First-principles data

Formula  Case  Functional  Shortest bond from adsorbate N to surface W [Å]
N2H4 adsorbed on bare W(110)  coverage 0.88 per nm², intact  RPBE  2.33